tetragonal Ca₂CuO₂I₂ [P4/mnc, no. 128] | r2SCAN+U+rVV10 | largest atomic magnetic moment: 0.59 μ_B | μ_0M_s: 0.00 T | ferromagnetic stabilization energy relative to the lowest competing magnetic order: -172 meV per magnetic atom
(0001)-oriented rhombohedral TlCrS₂ surface [R3̄m, no. 166] | r2SCAN+rVV10 | IP: 3.71 eV